Calculated properties

According to r2SCAN, Han purple (BaCuSi2O6) (space group I4_1/acd) has a VB1–VB2 splitting in the spin channel of the VBM of 0.00 eV.